Simulation summary

When the (100) surface of GdCu₂Si₂ in I4/mmm, tetragonal (thickness t = 4.0 Å) is calculated with PBEsol+SOC, the magnetic moment is 1.40 μB/atom.
When the (101̄0) surface of TaMnGe in P6̄2m, hexagonal (thickness t = 5.6 Å) is calculated with GGA-PBEsol, the magnetic moment is 0.43 μB/atom.
When Co₂Cu₅ in Immm, orthorhombic is calculated with r²SCAN, the magnetic moment is 0.54 μB/atom.
We ran HSE on the (112̄0) surface of RhCo₃Ni₂ in P3m1, trigonal (thickness t = 7.6 Å) (remark: doubtful: the run may have ended in a false, metastable or unconverged electronic or spin state) and found that its magnetic moment is 1.41 μB/atom.
We ran HSE on the (110) surface of Fe3Co2Ni3 in P4mm (6.9 Å film) and found that its magnetic moment is 1.98 μB/atom.
When the (11-20) surface of BaIrGeO6 in P312 (7.7 Å film) is calculated with HSE (remark: not the ground state), the magnetic moment is 0.19 μB/atom.
We ran LDA+SOC on the (100) surface of UPS in P4/nmm, tetragonal (thickness t = 14.8 Å) and found that its magnetic moment is 0.26 μB/atom.
When the (001) surface of GdRu₂B₂ in Fddd, orthorhombic (thickness t = 4.9 Å) is calculated with r²SCAN, the magnetic moment is 1.42 μB/atom.
We ran HISS on the (11-20) surface of Eu2O2S in P-3m1 (7.7 Å film) and found that its magnetic moment is 2.40 μB/atom.
We ran r²SCAN on a (112̄0) thin film of Pt₇Ni₂ (around 7 Å thick, {211} surface in the parent cubic setting, substitutional Pd on the outermost Pt sites) and found that its magnetic moment is 0.47 μB/atom.
When the (110) surface of CoNiZn2 in Fm-3m (6.0 Å film) is calculated with vdW-DF2, the magnetic moment is 0.20 μB/atom.
We ran r2SCAN+rVV10 on Mg₄MnPd₅ in P4/mmm, tetragonal (remark: not the ground state) and found that its magnetic moment is 0.46 μB/atom.
We ran GGA-PBEsol on Co4FePtNi12 in P-1 and found that its magnetic moment is 0.97 μB/atom.
When the (100) surface of SrVCoP₂ in I4̄m2, tetragonal (thickness t = 7.6 Å) is calculated with WC, the magnetic moment is 0.13 μB/atom.
When a (100) thin film of GdVO₄ (thickness ~7 Å, Se replacing the outermost O atoms) is calculated with r²SCAN, the magnetic moment is 1.17 μB/atom.
When Fe₄CoPdNi₂ in I4mm, tetragonal is calculated with LDA, the magnetic moment is 1.68 μB/atom.
We ran HISS on the (110) surface of rutile MoO2 in P42/mnm (13.1 Å film) and found that its magnetic moment is 0.67 μB/atom.
When RuPdPtO₆ in P312, trigonal is calculated with r2SCAN+rVV10+SOC, the magnetic moment is 0.22 μB/atom.
When FeCo4Al5 in P4/mmm is calculated with OFR2, the magnetic moment is 0.02 μB/atom.
We ran r2SCAN+D3(BJ)-ATM on Sr4Ti4O11 in Pmm2 and found that its magnetic moment is 0.10 μB/atom.
When MgFe₃C in Pm3̄m, cubic is calculated with mBEEF, the magnetic moment is 1.35 μB/atom.
When the (001) surface of CeSI in Pbca, orthorhombic (thickness t = 7.4 Å) is calculated with GGA-PBEsol, the magnetic moment is 0.33 μB/atom.
When IrCo2Ga in F-43m is calculated with GGA-PBEsol, the magnetic moment is 0.85 μB/atom.
When the (010) surface of RuIrCo₃ in Imm2, orthorhombic (thickness t = 5.3 Å) is calculated with GGA-PBEsol, the magnetic moment is 0.83 μB/atom.